Computed values

Si2N2O (space group Cmc21), B on Si's site next to N on O's site, charge +1, spin 1/2, about C1 symmetry by DD-PBE0 on HSE06 geometries -> total net spin on boron atoms 0.00 electrons, total net spin on nitrogen atoms 0.95 electrons, total net spin on oxygen atoms 0.01 electrons, total net spin on silicon atoms 0.04 electrons
c-boron nitride, C<sub>N</sub>-V<sub>N</sub> pair, charge +1, spin 1/2, about Cs symmetry by r²SCAN on HSE06 geometries -> total net spin on boron atoms 0.80 electrons, total net spin on carbon atoms 0.03 electrons, total net spin on nitrogen atoms 0.16 electrons
4H-SiC (space group P63mc), B on Si's site next to Be on Si's site, 4H polytype, charge 0, spin 1/2, on the hexagonal site of Si and the hexagonal site of Si, about C1 symmetry by HSE06 (remark: the cell is far too small for this state) -> total net spin on boron atoms 0.00 electrons, total net spin on beryllium atoms 0.02 electrons, total net spin on carbon atoms 0.96 electrons, total net spin on silicon atoms 0.02 electrons
zircon-type hafnium(IV) silicate, B<sub>Si</sub>-Ti<sub>Hf</sub> pair, charge 0, spin 1/2, about Cs symmetry by r²SCAN on HSE06 geometries (remark: a lower, rearranged state exists) -> total net spin on boron atoms 0.00 electrons, total net spin on hafnium atoms -0.01 electrons, total net spin on oxygen atoms 1.05 electrons, total net spin on silicon atoms 0.00 electrons, total net spin on titanium atoms -0.04 electrons
MgO (space group Fm-3m), B on Mg's site next to N on O's site, charge +1, spin 1/2, about Cs symmetry by r²SCAN on HSE06 geometries (remark: this charge is never the stable one) -> total net spin on boron atoms -0.01 electrons, total net spin on magnesium atoms 0.03 electrons, total net spin on nitrogen atoms 0.71 electrons, total net spin on oxygen atoms 0.28 electrons